Computed values

GGA-PBEsol predicts that Co5GaC2 (#71) has a lattice constant a of 2.820 Å, a lattice constant b of 4.952 Å, a lattice constant c of 10.70 Å, a density of 8.635 g/cm³, a mean distance to the nearest neighbour of 2.008 Å and a shortest distance from C to its first shell of neighbours of 1.907 Å.
LDA gives ordered In0.75Ga0.25As (#139) (2 GPa) a density of states within about 0.2 eV of the Fermi level of 0.537 states/eV per atom.
HSE predicts that Ca2PbBiO6 (#146) (remark: doubtful: it includes the strain energy of another functional's geometry) has a formation energy of -1.77 eV/atom.
LC-ωPBE gives LiCa2AgP2 (#187) a computed band gap of 5.49 eV.
vdW-DF gives SnS2 (#166) (under biaxial strain of +0.5% in the (10-10) plane) (remark: doubtful) a hole mass (harmonic mean over directions) of 1.161 m_e.
r2SCAN+D3(BJ) predicts that Nb3TeS5 (#157) has a formation energy of -1.11 eV/atom.
EAM (force field) predicts that TiMoCo3Pt3 (#115) (under biaxial strain of -1.5% in the (001) plane) has an energy relative to the unstrained cell of 3.341 meV/atom and a mean in-plane stress, positive in tension of -2.644 GPa.
WC predicts that Ni2In3 (P-3m1) (-0.75% uniaxial strain along [11-20]) has a density of states within about 0.2 eV of the Fermi level of 0.338 states/eV per atom.
r²SCAN gives InLu5N6 (C2/m) a mean electron effective mass of 0.28 m_e.
MACE-MPA-0 (machine-learned potential) gives NbCo3 (#139) a volume of 12.4 Å³/atom.
PET-MAD-S 1.6 (machine-learned potential) gives InCuAl2O4 (#187) (-0.75% axial strain in the [11-20] direction) a volume of 10.8 Å³/atom.
SG4 gives AlInSe3 (#160) a mean electron effective mass of 0.12 m_e.